HSE06 run on tetragonal ordered BeGe0.5Si0.5P2 [I-4], point defect As_Si finished: transition level ε(+/0) measured from the VBM = 1.51 eV, transition level ε(+/0) measured down from the CBM = 0.07 eV